Computed values

According to r2SCAN, PtAl2 [Fm-3m] (fluorite-type structure, under a constant hydrostatic pressure of 4 GPa, in tension along [100], other stresses relaxed, stress and strain counted from the hydrostatic state) (remark: past the first instability in r2SCAN) has a true tensile stress (at 40% tensile strain) of 37.3 GPa, a true tensile stress (at 42.5% tensile strain) of 38.9 GPa, a true tensile stress (at 45% tensile strain) of 40.3 GPa, a true tensile stress (at 47.5% tensile strain) of 41.4 GPa, a true tensile stress (at 50% tensile strain) of 42.2 GPa and a true tensile stress (at 52.5% tensile strain) of 42.9 GPa.
At the r2SCAN+rVV10 level, the etch step (*N)(*O)2SiF + HF(g) + NH3(g) → (*O)2SiF2 + *NH + NH3(g) (HF breaking the Si-N back bond, with NH3 as the proton's relay) on amorphous Si2N2O with 1.7 NH2, 3.4 OH and 3.4 NH per nm² (at the Si that starts bonded to F at 1.59, O at 1.62, O at 1.62 and N at 1.70 Å, whose 1.70 Å bond breaks, 1.18 nm² cell) (remark: one patch of a glass that a learned potential made; one site of one small amorphous model; the surface is metastable, as it has a lower form) shows a highest occupied level of the slab (before the step, relative to vacuum) of -6.01 eV and a lowest unoccupied level of the slab (before the step, relative to vacuum) of -1.52 eV.